formation of the N(OH)⁺/O⁻ ion pair in electron collisions with free HONO molecules, parent molecule: nitrous acid by r2SCAN-D4//ωB97X-D3(BJ) (remark: not checked against measurements) → thermodynamic energy threshold E_thr at 0 K 13.86 eV
gas-phase dissociative electron attachment e⁻ + Si(NMe2)3(OEt) → Si(NMe2)2(OEt) + NMe2⁻ by B2GP-PLYP-D3(BJ)//ωB97X-D3(BJ) (remark: not checked against measurements) → thermodynamic energy threshold E_thr at 0 K 3.80 eV
gas-phase dissociative ionization e⁻ + HfCpMe3 → HfMe3 + Cp⁺ + 2 e⁻ by r2SCAN-D4//ωB97X-D3(BJ) (remark: not checked against measurements) → thermodynamic energy threshold E_thr at 0 K 12.67 eV
the gas-phase dissociative electron attachment e⁻ + InH(NEtMe) → In(NEtMe) + H⁻ by ωB97M-V//ωB97X-D3(BJ) (remark: not checked against measurements) → thermodynamic energy threshold E_thr at 0 K 0.34 eV
gas-phase dissociative ionization e⁻ + InH2(tBu) → InH2⁺ + tBu + 2 e⁻ by PBE0-D3(BJ)//ωB97X-D3(BJ) (remark: not checked against measurements) → thermodynamic energy threshold E_thr at 0 K 8.74 eV
gas-phase DEA reaction ZnCl(OH) + e⁻ → Zn(OH)⁻ + Cl by B2GP-PLYP-D3(BJ)//ωB97X-D3(BJ) (remark: not checked against measurements) → thermodynamic energy threshold E_thr at 0 K 2.90 eV
the gas-phase dissociative ionization e⁻ + Al(nPr)Cl → AlCl⁺ + nPr + 2 e⁻ by PBE0-D3(BJ)//ωB97X-D3(BJ) (remark: not checked against measurements) → thermodynamic energy threshold E_thr at 0 K 10.50 eV
F⁺ fragment ion production via e⁻ + GeF₃(NH₂) → GeF₂(NH₂) + F⁺ + 2e⁻ in the gas phase by r2SCAN-D4//ωB97X-D3(BJ) (remark: not checked against measurements) → thermodynamic energy threshold E_thr at 0 K 22.74 eV
the gas-phase dissociative electron attachment e⁻ + CF3NO → CF3N + O⁻, parent molecule: trifluoronitrosomethane by B2GP-PLYP-D3(BJ)//ωB97X-D3(BJ) (remark: not checked against measurements) → thermodynamic energy threshold E_thr at 0 K 3.47 eV
the gas-phase dissociative ionization e⁻ + AsH2Me → AsH2⁺ + CH3 + 2 e⁻ by PBE0-D3(BJ)//ωB97X-D3(BJ) (remark: not checked against measurements) → thermodynamic energy threshold E_thr at 0 K 12.11 eV
gas-phase EI fragmentation RuO₂F + e⁻ → [RuO₂]⁺ + F + 2e⁻ by CCSD(T)//ωB97X-D3(BJ) (remark: not checked against measurements; some of this molecule's thresholds have a large triples correction) → thermodynamic energy threshold E_thr at 0 K 13.97 eV
F⁺ fragment ion production via e⁻ + SOF₂ → SOF + F⁺ + 2e⁻ in the gas phase by r2SCAN-D4//ωB97X-D3(BJ) (remark: not checked against measurements) → thermodynamic energy threshold E_thr at 0 K 21.49 eV
dissociation of an isolated NiClBr molecule into NiBr and Cl⁻ upon capture of a free electron by B2GP-PLYP-D3(BJ)//ωB97X-D3(BJ) (remark: not checked against measurements) → thermodynamic energy threshold E_thr at 0 K -0.33 eV
gas-phase dissociative ionization e⁻ + SnMe3Et → SnMe2Et⁺ + CH3 + 2 e⁻ by PBE0-D3(BJ)//ωB97X-D3(BJ) (remark: not checked against measurements) → thermodynamic energy threshold E_thr at 0 K 9.10 eV
Cl⁺ fragment ion production via e⁻ + SiHCl → SiH + Cl⁺ + 2e⁻ in the gas phase by CCSD(T)//ωB97X-D3(BJ) (remark: not checked against measurements) → thermodynamic energy threshold E_thr at 0 K 17.28 eV
I⁺ fragment ion production via e⁻ + SiClI₂ → SiClI + I⁺ + 2e⁻ in the gas phase by B2GP-PLYP-D3(BJ)//ωB97X-D3(BJ) (remark: not checked against measurements) → thermodynamic energy threshold E_thr at 0 K 11.82 eV
electron-induced dipolar dissociation of gaseous Ru(OH)₂ into Ru(OH)⁺ and OH⁻ by ωB97M-V//ωB97X-D3(BJ) (remark: not checked against measurements) → thermodynamic energy threshold E_thr at 0 K 9.85 eV
gas-phase dissociative ionization e⁻ + Rh(thd)(CO) → Rh(thd) + CO⁺ + 2 e⁻, thd: 2,2,6,6-tetramethyl-3,5-heptanedionato by ωB97M-V//ωB97X-D3(BJ) (remark: not checked against measurements; a ground state's spin is unsure; spin-contaminated) → thermodynamic energy threshold E_thr at 0 K 16.24 eV
gas-phase ion-pair formation e⁻ + Si(nPr)Cl3 → SiCl3⁻ + nPr⁺ (rearranged) + e⁻ by r2SCAN-D4//ωB97X-D3(BJ) (remark: not checked against measurements) → thermodynamic energy threshold E_thr at 0 K 8.09 eV
gas-phase dissociative electron attachment e⁻ + HfCl2(OMe) → HfCl2 + OCH3⁻ by r2SCAN-D4//ωB97X-D3(BJ) (remark: not checked against measurements) → thermodynamic energy threshold E_thr at 0 K 3.92 eV
the gas-phase dissociative ionization e⁻ + SiHCl3 → SiCl3⁺ + H + 2 e⁻ by B2GP-PLYP-D3(BJ)//ωB97X-D3(BJ) (remark: not checked against measurements) → thermodynamic energy threshold E_thr at 0 K 11.64 eV
gas-phase ion-pair formation e⁻ + HiPr-fmd → CH3CHNHCHNCH(CH3)2⁺ + CH3⁻ + e⁻, parent molecule: N,N'-diisopropylformamidine by ωB97M-V//ωB97X-D3(BJ) (remark: not checked against measurements) → thermodynamic energy threshold E_thr at 0 K 9.12 eV
gas-phase dissociative ionization e⁻ + Bi(vinyl)2 → Bi(vinyl) + C2H3⁺ + 2 e⁻ by B2GP-PLYP-D3(BJ)//ωB97X-D3(BJ) (remark: not checked against measurements) → thermodynamic energy threshold E_thr at 0 K 10.77 eV
O⁺ fragment ion production via e⁻ + HNCO → HNC + O⁺ + 2e⁻ in the gas phase, parent molecule: isocyanic acid by r2SCAN-D4//ωB97X-D3(BJ) → thermodynamic energy threshold E_thr at 0 K 19.83 eV
dissociation of an isolated PCl₂(NCO) molecule into PCl(NCO) and Cl⁻ upon capture of a free electron by ωB97M-V//ωB97X-D3(BJ) (remark: not checked against measurements) → thermodynamic energy threshold E_thr at 0 K -0.26 eV
gas-phase EI fragmentation TeHBr + e⁻ → [TeBr]⁺ + H + 2e⁻ by B2GP-PLYP-D3(BJ)//ωB97X-D3(BJ) (remark: not checked against measurements) → thermodynamic energy threshold E_thr at 0 K 11.08 eV
electron-impact fragmentation of CF₃SO₃H gas into the anion SO₂(OH)⁻ and the cation CF₃⁺, parent molecule: trifluoromethanesulfonic acid by B2GP-PLYP-D3(BJ)//ωB97X-D3(BJ) (remark: not checked against measurements) → thermodynamic energy threshold E_thr at 0 K 8.62 eV
gas-phase ion-pair formation e⁻ + AlHEt2 → AlEt2⁺ + H⁻ + e⁻ by r2SCAN-D4//ωB97X-D3(BJ) (remark: not checked against measurements) → thermodynamic energy threshold E_thr at 0 K 8.90 eV
process RhI(g) + e⁻ → Rh⁺(g) + I(g) + 2e⁻ by B2GP-PLYP-D3(BJ)//ωB97X-D3(BJ) (remark: not checked against measurements; includes a large, rough spin-orbit shift; an atom's spin-orbit lowering may be too small) → thermodynamic energy threshold E_thr at 0 K 10.04 eV
gas-phase dissociative ionization e⁻ + Ti(OiPr)3 → Ti(OiPr)2⁺ + OiPr + 2 e⁻ by B2GP-PLYP-D3(BJ)//ωB97X-D3(BJ) (remark: not checked against measurements) → thermodynamic energy threshold E_thr at 0 K 10.89 eV
the gas-phase dissociative ionization e⁻ + As(OEt)3 → As(OEt)2⁺ + OEt + 2 e⁻ by B2GP-PLYP-D3(BJ)//ωB97X-D3(BJ) (remark: not checked against measurements; a structure keeps a stray imaginary mode) → thermodynamic energy threshold E_thr at 0 K 9.99 eV
the gas-phase dissociative ionization e⁻ + SiMe3Et → SiMe3⁺ + C2H5 + 2 e⁻ by CCSD(T)//ωB97X-D3(BJ) (remark: not checked against measurements) → thermodynamic energy threshold E_thr at 0 K 10.03 eV